Compound  Case  Theory  Remark  Adsorption energy before reaction (negative if bound) [eV]  Reaction energy (from the separated reactants to the separated products) [eV]  Reaction energy (from the separated reactants to the separated products, at the best site found) [eV]  Reaction energy (from the separated reactants to the adsorbed products, before desorption) [eV]  Desorption energy of the gaseous product [eV]
alpha-cristobalite SiO₂ (101) surface, single silanol coverage 4.9 /nm²  reaction O-Fe(iPr-amd)* + H2O → O-Fe(OH)* + HiPr-amd (co-reactant's ligand exchange; following O-H* + Fe(iPr-amd)2 → O-Fe(iPr-amd)* + HiPr-amd; the grafted Fe is bonded to one O and one OH of the surface; iPr-amd = N,N'-diisopropylacetamidinato), 1.63 nm² cell  rev-vdW-DF2//r2SCAN+rVV10  not checked against measurements  -0.72  0.57  0.28  -1.09  1.66